DFT results

Formula  Space group  System  Theory  Remark  Result
Ni2SiTe  R3m  -  DFT-r2SCAN  the magnetic order is undecided  magnetic moment 0.0 μB/atom
Ti$_3$WAl$_2$  P$\bar{3}$m1  -  DFT-r2SCAN  -  cell volume per atom 16 Å3/atom
BaYCuTe$_3$  Cmcm  -  DFT-r2SCAN  -  K$_0$ 39 GPa
Lu$_2$MgGeO$_6$  P2$_1$/c  (11$\bar{2}$) face, against: GaAs  HSE06, as a correction to r2SCAN  -  HSE06 ionization potential 8.19 eV; HSE06 electron affinity 1.63 eV
PbGeClF3  P213  -  r2SCAN+rVV10  -  K$_0$ 25 GPa
copper germanate  P2/m  -  r2SCAN+U+rVV10  -  rigidity modulus 22 GPa; Young's modulus of elasticity 55 GPa
YHf4N6  Cmcm  -  DFT-r2SCAN  -  E$_{form}$ -2.0 eV/atom
Ca$_4$Cd$_3$ZnHf$_8$O$_{24}$  P$\bar{1}$  -  DFT-r2SCAN  -  rigidity modulus 57 GPa; Young's modulus of elasticity 151 GPa